Computed values

HSE06 gives Tc on Al's site in wurtzite AlN (space group P63mc) (charge +2, spin 1, about C3v symmetry, nucleus: N with 1 Tc at 1.89 Å and 3 Al at 1.95 to 1.97 Å, 1.89 Å from the atom with the most spin, mean of 3 alike) an isotropic ¹⁴N hyperfine coupling a of -1.07 MHz, an axial ¹⁴N hyperfine coupling b (A∥ = a + 2b) of -1.74 MHz, a quadrupole coupling eQVzz/h of ¹⁴N of 1.30 MHz, a field-gradient asymmetry η of 0.37, a net spin on the atom (in its Voronoi cell) of 0.085 electrons and a net p spin on the atom (in its PAW sphere) of 0.041 electrons.